{"formula": "orthorhombic LaNi4Si", "sg": "#65", "xc": "BEEF-vdW", "DOS near E_F (about ±0.4 eV) [states/eV per atom]": 0.610}
{"formula": "monoclinic W2Co3Pt4", "sg": "#12", "xc": "TM", "DOS near E_F (about ±0.4 eV) [states/eV per atom]": 0.726, "spin polarization P close to the Fermi level [%]": -40.12, "largest local magnetic moment (spin contribution) [μ_B]": 1.527}
{"formula": "orthorhombic SnSi5C3Ge3", "sg": "#25", "case": "neutral C vacancy (VC) (site 3 of 3), supercell size: 48 atoms", "xc": "r2SCAN", "DOS near E_F (about ±0.4 eV) [states/eV per atom]": 0.141}
{"formula": "VRu2Si", "sg": "P4/mmm", "case": "Ta substituting for V, 1 in 8", "xc": "HISS", "DOS near E_F (about ±0.4 eV) [states/eV per atom]": 0.048, "spin polarization P close to the Fermi level [%]": 73.60, "largest local magnetic moment (spin contribution) [μ_B]": 1.627}
{"formula": "Sr3Pt", "sg": "P312", "xc": "optB88-vdW", "DOS near E_F (about ±0.4 eV) [states/eV per atom]": 0.469}
{"formula": "orthorhombic YPd5Al2", "sg": "#69", "case": "Ni on the Al site (NiAl), 1-in-8 replacement", "xc": "PBEsol", "DOS near E_F (about ±0.4 eV) [states/eV per atom]": 0.402}
{"formula": "cubic LaGa2", "sg": "#227", "case": "Pb on the Ga site (PbGa), 25% Pb doping", "xc": "r2SCAN", "DOS near E_F (about ±0.4 eV) [states/eV per atom]": 0.479}
{"formula": "tetragonal ScHfZr2", "sg": "#123", "case": "neutral Sc vacancy (VSc), supercell size: 32 atoms", "xc": "v2-sregTM", "DOS near E_F (about ±0.4 eV) [states/eV per atom]": 1.426}